DFT results

According to mTASK, Pb5Si4C3 [No. 6] (at 0.5 GPa) has a density of states within about 0.4 eV of the Fermi level of 0.207 states/eV per atom. At the v2-sregTM level, In3Bi3Se7S [R3m] (+2.25% biaxial strain in the (11-20) plane) shows a density of states within about 0.4 eV of the Fermi level of 0.252 states/eV per atom. According to DFT-r2SCAN, Co3Au3Sn2 [No. 6] (uniaxial [010] strain of -2%) has a density of states within about 0.4 eV of the Fermi level of 0.564 states/eV per atom and a largest spin moment on one atom of 1.703 μB. At the DFT-r2SCAN level, Ti7CoCu8 [No. 25] (uniaxial [001] strain of +1.5%) shows a density of states within about 0.4 eV of the Fermi level of 0.616 states/eV per atom, an energy relative to the unstrained cell of 0.825 meV/atom and a uniaxial stress, positive in tension of 1.414 GPa.